[rev-vdW-DF2] Si(100)-(2×1), with one OH and one H on each dimer, and every OH on the same side of the row, band of the bend of OH bonded to Si (mixed with the motion of the slab's own bonds; 4 modes per cell), 1.2 nm² cell: harmonic wavenumber (intensity-weighted mean) = 897 cm-1
[DFT-PBEsol] hydroxylated m-HfO2(-111) (2.3 terminal OH and 2.3 μ-OH per nm²), band of the umbrella of CH3 bonded to Si (3 modes per cell) at the reacting site after the step O-H* + SiMe3(NMe2) → O-SiMe3* + HNMe2, simulation cell of 1.3 nm² (remark: such values missed their lab check in r2SCAN+rVV10; the product may have lower forms): harmonic wavenumber (intensity-weighted mean) = 1208 cm-1